Computed values

When orthorhombic Cu4 Ni1 Zn1 (space group Cmmm, #65) is calculated with r2SCAN, from the optical spectrum, the Drude plasma frequency is 7.07 eV.

We ran PBE, from the optical spectrum on hexagonal SrSi<sub>2</sub> (strontium disilicide) (space group P6/mmm, #191) (wavelength: 800, thickness: 10) and found that its Drude plasma frequency is 5.69 eV.

We ran r2SCAN, from the optical spectrum on CaMgP2 (space group R-3m) and found that its Drude plasma frequency is 3.57 eV.

When trigonal C1 Cl2 Nb2 Pb1 (space group P-3m1, #164) (wavelength: 633, thickness: 10) is calculated with PBEsol, from the optical spectrum, the Drude plasma frequency is 5.66 eV.

We ran r2SCAN, from the optical spectrum on fluorite-type copper dialuminide and found that its Drude plasma frequency is 8.18 eV.

We ran r2SCAN, from the optical spectrum on trigonal Al2 Ge2 Y1 (space group P-3m1, #164) and found that its Drude plasma frequency is 4.78 eV.

When tetragonal Ga4 K1 Pt4 (space group I422, #97) is calculated with r2SCAN, from the optical spectrum, the Drude plasma frequency is 5.30 eV.

When B20 rhenium monosilicide is calculated with r2SCAN, from the optical spectrum, the Drude plasma frequency is 3.65 eV.

When rhombohedral Cd1 In2 Na1 (space group R-3m, #166) is calculated with r2SCAN+rVV10, from the optical spectrum, the Drude plasma frequency is 6.66 eV.

When CaPtSn (space group Pnma) is calculated with r2SCAN+rVV10, from the optical spectrum, the Drude plasma frequency is 3.97 eV.

When monoclinic Ir1 Pd2 Te4 (space group P2/m, #10) is calculated with r2SCAN+rVV10, from the optical spectrum, the Drude plasma frequency is 3.53 eV.

When BaTh3P4 (space group Pm-3m) (wavelength: 633, thickness: 10) is calculated with PBEsol, from the optical spectrum, the Drude plasma frequency is 3.92 eV.

When ScGe (space group Cmcm) is calculated with r2SCAN, from the optical spectrum, the Drude plasma frequency is 3.97 eV.

When orthorhombic Hf2 Se6 Tl1 (space group Immm, #71) is calculated with r2SCAN+rVV10, from the optical spectrum, the Drude plasma frequency is 4.43 eV.

When monoclinic Ba1 Hf2 Se4 (space group C2/m, #12) is calculated with r2SCAN+rVV10, from the optical spectrum, the Drude plasma frequency is 3.67 eV.

We ran r2SCAN+rVV10, from the optical spectrum on Lu3Br8 (space group P-3m1) (wavelength: 633, thickness: 10) and found that its Drude plasma frequency is 1.82 eV.